Formula & Symmetry & Case & Method & Workfunction [eV] \\
\hline
IrTiGe & P6̄m2, #187 & (112̄0)-oriented surface, 4.2-Å-thick slab & r2SCAN meta-GGA & 4.5 \\